First-principles data

ZrNbCN (P4/mmm) by PBE → volume 11.8 Å3/atom
BaPbZr2O6 (Pmm2) by PBE → volume 15.1 Å3/atom